{"compound": "SnGeO4", "space_group": "P2/c", "system": "-2.4% biaxial strain in the (100) plane", "method": "PBEsol", "static dielectric constant": 14}